Simulation summary

single oxygen vacancy flanked by 2 N that substitute for 2 O, near the interface of amorphous HfO₂ on amorphous In₂O₃, within non-crystalline HfO₂, 1.0 Å from interface no. 1 by TASK (remark: one site in one model; one charge is only metastable; involves a charge at which two N have bonded as N2 or its anion; the defect moves or rebonds away from this site; a nearby site is lower; a lower state of another sort isn't counted; includes a wider rearrangement of the stack; an unsure charge correction; its depth differs with its charge; the same calculation in HSE06 missed its lab check) -> +5/+4 CTL referenced to the VBM of amorphous In₂O₃ 3.36 eV